Calculations on Ba-site K (KBa) in GaPt6Ba2Ge (space group #166) (1 in 6) with r2SCAN meta-GGA yield an a-axis lattice constant of 6.729 Å, a lattice parameter c of 16.66 Å, a ⟨dNN⟩ (dopant site, 13-fold coordination) of 3.520 Å and a ΔV/V (per-atom volumes) of -0.375 %. Calculations on Ru4FeAl5 (space group P4/mmm) with DFT (PBEsol) yield an a-axis lattice constant of 2.959 Å, a lattice parameter c of 14.72 Å, a mass per unit volume of 7.663 g cm⁻³, a mean NN distance of 2.551 Å and a shortest interatomic distance of 2.515 Å. Calculations on Sb substituting for Bi (site 2 of 2) in BiTaO4 (space group P-1) (1 in 4) with HSE06 hybrid DFT yield an a-axis lattice constant of 5.576 Å, a unit-cell parameter b of 7.674 Å, a lattice parameter c of 7.880 Å, a ⟨dNN⟩ (dopant site, 7-fold coordination) of 2.459 Å and a ΔV/V (per-atom volumes) of 0.331 %. Calculations on S-site Te (Te_S) (site 2 of 4) in NbSn2VS8 (space group #10) (1 in 16) with r²SCAN+D3(BJ) yield an a-axis lattice constant of 6.205 Å, a unit-cell parameter b of 3.555 Å, a lattice parameter c of 11.88 Å, a ⟨dNN⟩ (dopant site, 3-fold coordination) of 2.826 Å and a ΔV/V (per-atom volumes) of 3.571 %.